Zr2ZnO (Cmcm, #63)
functional: GGA-PBEsol
compression modulus: 152 GPa

BaScCuTe2Se (Cmc21, #36)
functional: MACE-MPA-0 (machine-learned potential)
compression modulus: 39 GPa

Sc2PdPt3Zn3 (Cm, #8)
functional: PET-OMat-S (machine-learned potential)
compression modulus: 133 GPa

CoPt8 (I4/mmm)
functional: PET-OMat-S (machine-learned potential)
compression modulus: 226 GPa

wurtz-stannite Ag2CdSiS4
functional: PET-OMAD-S+D3(BJ) (machine-learned potential)
compression modulus: 68 GPa

Hf6B3N2 (C2/m)
functional: PET-OMat-S (machine-learned potential)
compression modulus: 181 GPa

Cd2Zn4SSe5 (Cm)
functional: Stillinger-Weber (force field)
compression modulus: 65 GPa

Li6Ce2Bi3As (Cm, #8)
functional: PET-OMat-S (machine-learned potential)
compression modulus: 37 GPa